Computed values

Within r²SCAN, an extra Sn atom in amorphous LaAlO3 (charge +2, mean over cells) (remark: not checked against measurements; a learned potential made the glass; a lower path may be missing) is found to have a migration barrier over 10 Å from the lowest-energy site of 3.10 eV.
Within r²SCAN, an extra Y atom in hydrogenated amorphous silicon, with 10% H (charge +1, mean over cells) (remark: not checked against measurements; a learned potential made the glass; a saddle is unconfirmed; the glass settles at the lowest site, which raises the barrier) is found to have a migration barrier over 10 Å from the lowest-energy site of 2.24 eV.
an Ni atom dissolved interstitially in amorphous AlN (charge 0, mean over cells) was studied in HSE06 on r2SCAN geometries (remark: not checked against measurements; a learned potential made the glass; an electronic state is unsure; a lower path may be missing), where its migration barrier over 10 Å from the lowest-energy site equals 2.69 eV.
Within HSE06 on r2SCAN geometries, an La atom dissolved interstitially in amorphous Nb₂O₅ (charge +3, mean over cells) (remark: not checked against measurements; a learned potential made the glass; a lower path may be missing; the glass settles at the lowest site, which raises the barrier) is found to have a migration barrier over 10 Å from the lowest-energy site of 2.85 eV.
Within r²SCAN, an Ge atom dissolved interstitially in amorphous Zr₂Al₂O₇ (charge +2, mean over cells) (remark: not checked against measurements; a learned potential made the glass; a lower path may be missing) is found to have a migration barrier over 10 Å from the lowest-energy site of 3.04 eV.
an Ru atom dissolved interstitially in amorphous Sc₂O₃ (charge 0, mean over cells) was studied in HSE06 on r2SCAN geometries (remark: not checked against measurements; a learned potential made the glass), where its migration barrier over 10 Å from the lowest-energy site equals 2.35 eV.
Within r²SCAN, a single Rh impurity atom in densified SiO₂ glass (charge 0, mean over cells) (remark: not checked against measurements; the glass is a bond-switching model) is found to have a migration barrier over 10 Å from the lowest-energy site of 1.09 eV.
an added Ir atom in a-SiCN:H (H content 39 at.%) (charge +1, mean over cells) was studied in HSE06 on r2SCAN geometries (remark: not checked against measurements; the glass is a bond-switching model; a lower path may be missing; an electronic state is unsure), where its migration barrier over 10 Å from the lowest-energy site equals 3.70 eV.
an Ir atom dissolved interstitially in amorphous AlN (charge +1, mean over cells) was studied in r²SCAN (remark: not checked against measurements; a learned potential made the glass; a lower path may be missing; an electronic state is unsure), where its migration barrier over 10 Å from the lowest-energy site equals 3.60 eV.
an In atom dissolved interstitially in amorphous La₂Si₂O₇ (charge +1, mean over cells) was studied in PBEsol on r2SCAN geometries (remark: not checked against measurements; a learned potential made the glass; a lower path may be missing), where its migration barrier over 10 Å from the lowest-energy site equals 2.24 eV.
an Ni atom dissolved interstitially in amorphous MgAl₂O₄ (charge 0, mean over cells) was studied in r2SCAN+rVV10 on r2SCAN geometries (remark: not checked against measurements; a learned potential made the glass), where its migration barrier over 10 Å from the lowest-energy site equals 2.34 eV.
an additional nickel atom in an amorphous SiOCN matrix containing 11% hydrogen (charge 0, mean over cells) was studied in r2SCAN+rVV10 on r2SCAN geometries (remark: not checked against measurements; the glass is a bond-switching model; a lower path may be missing), where its migration barrier over 10 Å from the lowest-energy site equals 2.49 eV.
Within DD-PBE0 on r2SCAN geometries, an Mo atom dissolved interstitially in amorphous Zn₂SiO₄ (charge +3, mean over cells) (remark: not checked against measurements; a learned potential made the glass) is found to have a migration barrier over 10 Å from the lowest-energy site of 3.41 eV.
an extra Mo atom in amorphous GeO2 (charge 0, mean over cells) was studied in r²SCAN (remark: not checked against measurements; a learned potential made the glass; a saddle is unconfirmed; a lower path may be missing), where its migration barrier over 10 Å from the lowest-energy site equals 4.13 eV.
an extra Al atom in amorphous GeSe2 (charge +1, mean over cells) was studied in DD-PBE0 on r2SCAN geometries (remark: not checked against measurements; a learned potential made the glass; the guest binds to a flaw of the glass in some cells; a lower path may be missing), where its migration barrier over 10 Å from the lowest-energy site equals 2.51 eV.